1. BiInSb2Te6 (space group R3m, No. 160): OFR2 (remark: doubtful: it includes the strain energy of another functional's geometry) formation energy -0.21 eV/atom
2. Zn2Cd2OTe3 (space group C2, No. 5): rev-vdW-DF2 (remark: doubtful: it includes the strain energy of another functional's geometry) formation energy -0.56 eV/atom